Simulation summary

gaseous BiOF⁻, doublet, anion of: fluorooxobismuth
functional: ωB97X-D3(BJ)
r(Bi-O): 1.932 Å
r(Bi-F): 2.124 Å
angle F-Bi-O: 102 degrees

gaseous BiOF, name: fluorooxobismuth
functional: ωB97X-D3(BJ)
r(Bi-O): 1.867 Å
r(Bi-F): 2.021 Å
angle F-Bi-O: 101 degrees

gaseous Bi(OH)2, name: dihydroxobismuth
functional: ωB97X-D3(BJ)
Bi–O distance (center to ligand): 2.061 Å
angle O-Bi-O: 96 degrees

gaseous Bi(OMe), name: methoxobismuth
functional: ωB97X-D3(BJ)
r(Bi-O): 2.060 Å

gaseous Bi(OH)3
functional: PBE0-D3(BJ)
Bi-O bond distance, center to ligand: 2.054 Å
central Bi atomic charge from intrinsic atomic orbitals: 1.50 e
Bader partial charge on the Bi centre: 1.82 e